First-principles data

We ran r²SCAN on Ta2Nb3W3 (Immm) and found that its 5d-projected local density of states at the Fermi level per eV per tantalum atom is 0.84, its 4d-projected local density of states at the Fermi level per eV per niobium atom is 0.57 and its 5d-projected local density of states at the Fermi level per eV per tungsten atom is 0.62. When LaY6Al2 (C2/m) is calculated with r²SCAN, the 5d-projected local density of states at the Fermi level per eV per lanthanum atom is 0.64, the 4f-projected local density of states at the Fermi level per eV per lanthanum atom is 0.054, the 4d-projected local density of states at the Fermi level per eV per yttrium atom is 0.48 and the 3p-projected local density of states at the Fermi level per eV per aluminum atom is 0.28. We ran r²SCAN on SrCa2Au3 (Cmmm) and found that its 4d-projected local density of states at the Fermi level per eV per strontium atom is 0.84, its 3d-projected local density of states at the Fermi level per eV per calcium atom is 0.67 and its 5d-projected local density of states at the Fermi level per eV per gold atom is 0.049. We ran r²SCAN on Sr2Cu4InGa3 (P-4m2) and found that its 4d-projected local density of states at the Fermi level per eV per strontium atom is 0.56, its 3d-projected local density of states at the Fermi level per eV per copper atom is 0.11, its 5s-projected local density of states at the Fermi level per eV per indium atom is 0.050, its 5p-projected local density of states at the Fermi level per eV per indium atom is 0.47, its 4s-projected local density of states at the Fermi level per eV per gallium atom is 0.046 and its 4p-projected local density of states at the Fermi level per eV per gallium atom is 0.64. When Ba4GaBi (C2/c) is calculated with r²SCAN, the 5d-projected local density of states at the Fermi level per eV per barium atom is 0.34, the 4s-projected local density of states at the Fermi level per eV per gallium atom is 0.019, the 4p-projected local density of states at the Fermi level per eV per gallium atom is 0.51, the 6s-projected local density of states at the Fermi level per eV per bismuth atom is 0.015 and the 6p-projected local density of states at the Fermi level per eV per bismuth atom is 0.096. When SrCuSb (P-6m2) is calculated with r2SCAN+rVV10, the 4d-projected local density of states at the Fermi level per eV per strontium atom is 0.29, the 3d-projected local density of states at the Fermi level per eV per copper atom is 0.044, the 5s-projected local density of states at the Fermi level per eV per antimony atom is 0.003 and the 5p-projected local density of states at the Fermi level per eV per antimony atom is 0.13. We ran r²SCAN on Ta2NbWB4 (Amm2) and found that its 5d-projected local density of states at the Fermi level per eV per tantalum atom is 0.42, its 4d-projected local density of states at the Fermi level per eV per niobium atom is 0.44, its 5d-projected local density of states at the Fermi level per eV per tungsten atom is 0.53 and its 2p-projected local density of states at the Fermi level per eV per boron atom is 0.066. We ran r2SCAN+rVV10 on TlYbInTe3 (Cmcm) and found that its 5s-projected local density of states at the Fermi level per eV per tellurium atom is 0.004 and its 5p-projected local density of states at the Fermi level per eV per tellurium atom is 0.033. We ran r²SCAN on Ho4CoCd (F-43m) and found that its 5d-projected local density of states at the Fermi level per eV per holmium atom is 0.86, its 3d-projected local density of states at the Fermi level per eV per cobalt atom is 0.36 and its 4d-projected local density of states at the Fermi level per eV per cadmium atom is 0.015. We ran r²SCAN on La2PtSn2 (C2/m) and found that its 5d-projected local density of states at the Fermi level per eV per lanthanum atom is 0.95, its 4f-projected local density of states at the Fermi level per eV per lanthanum atom is 0.086, its 5d-projected local density of states at the Fermi level per eV per platinum atom is 0.20, its 5s-projected local density of states at the Fermi level per eV per tin atom is 0.024 and its 5p-projected local density of states at the Fermi level per eV per tin atom is 0.29. We ran r²SCAN on Mn12N5 (P-31m) and found that its 3d-projected local density of states at the Fermi level per eV per manganese atom is 0.49 and its 2p-projected local density of states at the Fermi level per eV per nitrogen atom is 0.090. When PrCuSi (P6_3/mmc) is calculated with r²SCAN, the 5d-projected local density of states at the Fermi level per eV per praseodymium atom is 0.84, the 3d-projected local density of states at the Fermi level per eV per copper atom is 0.083 and the 3p-projected local density of states at the Fermi level per eV per silicon atom is 0.22. We ran r²SCAN on WRu3 (Pm-3m) and found that its 5d-projected local density of states at the Fermi level per eV per tungsten atom is 0.40 and its 4d-projected local density of states at the Fermi level per eV per ruthenium atom is 0.89. We ran r2SCAN+rVV10 on Ag6TcCl12 (R-3) and found that its 4d-projected local density of states at the Fermi level per eV per silver atom is 0.34, its 4d-projected local density of states at the Fermi level per eV per technetium atom is 0.20 and its 3p-projected local density of states at the Fermi level per eV per chlorine atom is 0.23. We ran r²SCAN on Er3NiSi3 (C2/m) and found that its 5d-projected local density of states at the Fermi level per eV per erbium atom is 0.74, its 3d-projected local density of states at the Fermi level per eV per nickel atom is 0.54 and its 3p-projected local density of states at the Fermi level per eV per silicon atom is 0.25. When CaIrZnGe2 (I-4m2) is calculated with r²SCAN, the 3d-projected local density of states at the Fermi level per eV per calcium atom is 0.39, the 5d-projected local density of states at the Fermi level per eV per iridium atom is 0.92, the 3d-projected local density of states at the Fermi level per eV per zinc atom is 0.025, the 4s-projected local density of states at the Fermi level per eV per germanium atom is 0.042 and the 4p-projected local density of states at the Fermi level per eV per germanium atom is 0.39.